First-principles data

Calculations on the (100) surface of PtPdGe2 (space group Pmn21) (7.3 Å film) with vdW-DF-cx (remark: doubtful: it includes the strain energy of another functional's geometry) yield a specific surface energy of 1.6 J/m^2.
With PET-OMat-S (machine-learned potential), we obtain for tetragonal RhAuPb4 (100) (space group I422) (7.0 Å thick) a specific surface energy of 0.3 J/m^2.
With DFT-LDA, we obtain for hexagonal ZnTe (10-10) (space group P63mc) (7.4 Å thick) (remark: doubtful: it includes the strain energy of another functional's geometry) a specific surface energy of 0.5 J/m^2. Measurements on ZnTe (F-43m) find a surface energy of 0.56 J/m² ((110) face, fracture energy, fracture experiments).
With PET-MAD-S 1.6 (machine-learned potential), we obtain for orthorhombic NiCu3 (110) (space group Pmmm) (6.2 Å thick) a specific surface energy of 1.8 J/m^2.
Calculations on B2 NiAl (110) (6.1 Å thick) with GGA-PBEsol yield a specific surface energy of 1.8 J/m^2.
With GGA-PBEsol, we obtain for orthorhombic IrPdGe2 (010) (space group Pmc21) (6.2 Å thick) a specific surface energy of 1.7 J/m^2.
With SevenNet-0 (machine-learned potential), we obtain for the (100) surface of In2O3 (space group C2/m) (11.6 Å film) a specific surface energy of 0.7 J/m^2.
Calculations on orthorhombic CoNiCu2 (110) (space group Pmmm) (4.1 Å thick) with r2SCAN meta-GGA (remark: doubtful: it includes the strain energy of another functional's geometry) yield a specific surface energy of 1.8 J/m^2.
With GGA-PBEsol, we obtain for hexagonal YTeCl (11-20) (space group P63mc) (8.5 Å thick) a specific surface energy of 0.5 J/m^2.
With PET-OMAD-S (machine-learned potential), we obtain for the (010) surface of GeSi2C2Sn (space group Cm) (3.4 Å film) a specific surface energy of 1.0 J/m^2.
Calculations on hexagonal ZrN (11-20) (space group P63/mmc) (11.1 Å thick) with GGA-PBEsol yield a specific surface energy of 2.8 J/m^2.
With GGA-PBEsol, we obtain for the (11-20) surface of InAlAsSb (space group R3m) (8.8 Å film) (remark: doubtful: it includes the strain energy of another functional's geometry) a specific surface energy of 0.6 J/m^2.
With MACE-MPA-0+D3(BJ) (machine-learned potential), we obtain for m-ZrO2 (001) (7.8 Å thick) a specific surface energy of 1.4 J/m^2. Experiment gives ZrO2 (monoclinic, P21/c) a mean surface energy of 1.9 J/m² (surface enthalpy, derived from experimental data).
Calculations on the (010) surface of Ta2NbCN2 (space group Amm2) (9.2 Å film) with GGA-PBEsol (remark: doubtful: it includes the strain energy of another functional's geometry) yield a specific surface energy of 3.6 J/m^2.
Calculations on the (110) surface of MoB4 (space group Immm) (10.1 Å film) with revPBE (remark: doubtful: it includes the strain energy of another functional's geometry) yield a specific surface energy of 1.9 J/m^2.
With PET-OMat-S (machine-learned potential), we obtain for trigonal CsKBr2 (11-20) (space group P-3m1) (9.4 Å thick) a specific surface energy of 0.1 J/m^2.
With BLYP, we obtain for the (100) surface of ZrPtSi2 (space group Pmn21) (4.1 Å film) (remark: doubtful: it includes the strain energy of another functional's geometry) a specific surface energy of 0.6 J/m^2.
With r2SCAN meta-GGA, we obtain for antifluorite Mg2Ge (111) (space group Fm-3m) (11.0 Å thick) a specific surface energy of 0.7 J/m^2.
Calculations on NbFeSb half-Heusler (110) (12.6 Å thick) with r²SCAN+rVV10 (remark: doubtful) yield a specific surface energy of 2.4 J/m^2.
Calculations on scheelite-type PbWO4 (001) (space group I41/a) (6.1 Å thick) with GGA-PBE yield a specific surface energy of 0.2 J/m^2.
Calculations on the (100) surface of Ti5MoN6 (space group C2/m) (13.4 Å film) with r2SCAN meta-GGA yield a specific surface energy of 2.8 J/m^2.
Calculations on the (001) surface of anatase HfO2 (space group I41/amd) (10.6 Å film) with MACE-MPA-0 (machine-learned potential) yield a specific surface energy of 1.2 J/m^2.
With GGA-PBE, we obtain for the (110) surface of Cu2InAl3 (space group Fmm2) (4.3 Å film) a specific surface energy of 0.9 J/m^2.
Calculations on the (0001) surface of dhcp Al (space group P63/mmc) (11.7 Å film) with EAM (force field) yield a specific surface energy of 0.9 J/m^2. Experiment gives Al (fcc, Fm-3m) a mean surface energy of 1.1 J/m².